Simulation summary

formula & symmetry & case & functional & remark & result \\
\hline
rhombohedral CdCN$_{2}$ & No. 166 & uniaxially strained by +0.75% along [11-20] & HSE & - & calculated direct gap E$_{g}$,dir 3.674 eV \\
trigonal TiPt$_{2}$Se$_{4}$Te$_{2}$ & No. 164 & uniaxially strained by -1% along [11-20] & rVV10 & without LO-TO splitting & highest-frequency Γ mode without LO–TO splitting 251 cm-1 \\